Ge2 P1 Pd6 (space group #189) by r2SCAN → reaction exothermicity with solid sulfur 0.44 eV/atom